Computed values

With PBE+D3(BJ), we obtain for a sheet of 2H-SnS2 [P-3m1] (3 layers) a mean distance to the nearest neighbour of 2.580 Å, a height between the outermost atoms of 14.62 Å and a mean spacing of the layers of 5.828 Å.
Calculations on Cl substituting for O (site 1 of 3) in Ta2O5 [Pbam] (1 in 20) with GGA-PBEsol yield a net spin moment of the cell of 0.907 μB and a largest spin moment on one atom of 0.197 μB.
When TiO2 (phase not stated) is measured, the electron affinity is 4 eV. Calculations on the (001) surface of columbite titanium(IV) oxide (7.3 Å thick film) with HSE yield an electron affinity of 4.05 eV.
With optB88-vdW, we obtain for InGaPSb [R3m, no. 160] a density of states within about 0.2 eV of the Fermi level of 0.140 states/eV per atom.